Computed values

Within DFT-r2SCAN, an O atom occupying a N lattice site (next to 6 Hf) in Hf₃ZrN₄ [Pm-3m] (1-in-16 replacement) (remark: doubtful: it includes the strain energy of another functional's geometry) is found to have a substitution energy of -0.9 eV.